Calculated properties

| formula | symmetry | system | method | remark | highest-frequency Γ mode without LO–TO splitting [1/cm] |
|---|---|---|---|---|---|
| ordered CoGe$_{0.25}$Si$_{0.75}$ | No. 146 | under 1.5 GPa | PBE | without LO-TO splitting | 414 |
| ordered Cd$_{0.5}$Zn$_{0.5}$Se | No. 156 | - | Stillinger-Weber (force field) | without LO-TO splitting | 318 |